RPBE gives an isolated Mg adatom at the A-type step (square microfacet) of Re(0001) (remark: the same calculation in r2SCAN+rVV10 missed its lab check on barriers) an Ed on the upper terrace (hop mechanism) of 0.070 eV, a diffusion barrier for hopping along the lower step edge of 0.257 eV, a hopping barrier for interlayer transport down the step, measured from the upper-edge site of 0.390 eV and a Schwoebel barrier for hopping over the step edge (descent saddle less terrace saddle) of 0.332 eV.
harmonic transition-state theory on RPBE//rev-vdW-DF2 gives the loss of one Cl atom from adsorbed MoCl₄ to the Mo(110) surface, leaving MoCl₃* and Cl*, at an aluminum precoverage of 14.3 atoms per nm² (A = 1.12 nm²) (remark: it may split as it lands; may be too fast, as any rise to the separated fragments isn't counted; further bonds break past the saddle) a log10(kf/s⁻¹) at 200 °C of 8.6, a log10(kf/s⁻¹) at 300 °C of 9.4 and a log10(kf/s⁻¹) at 400 °C of 9.9.
optB88-vdW on rev-vdW-DF2 geometries gives an ordered monolayer of the phosphonic acid C18H39O3P (R-PO(OH)2 → RPO3* + H2, R = octadecyl) on pristine Al(111) (coverage 4.15 molecules nm⁻², 2 per surface cell) (remark: this kind of calculation missed its lab check; such changes were mostly too negative; noisy by about 0.05 eV; a thicker slab binds a little more weakly) a ΔΦ of -1.05 eV.
r2SCAN+rVV10 gives (111)-oriented polar orthorhombic Hf₀.₅Zr₀.₅O₂ (space group Pca2_1) between short-circuited (0001)-oriented ruthenium electrodes (6 cation planes thick, ordered alloy, hcp Ru strained to fit the film, abrupt single-domain model, polarization counted from cubic fluorite, with V in place of all the outermost cations and 1/2 O added for each outermost cation at its top interface, polarized away from the top interface) (remark: not checked against measurements) a normal component of the zero-field polarization for the geometry of the film's central layers, measured from centrosymmetric cubic fluorite of 30.6 μC/cm2, a strain normal to the interface at the film's mid-thickness, taking bulk with the same in-plane lattice as zero of 0.1 % and a bulk value of the average out-of-plane cation–anion polar shift of 0.17 Å.